Calculated properties

| Compound | Symmetry | Case | Theory | Cell volume per atom [Å³ per atom] |
|---|---|---|---|---|
| HgSTe (76.2% Te) | P3221 | random-alloy phase | r2SCAN+rVV10 | 29.4 |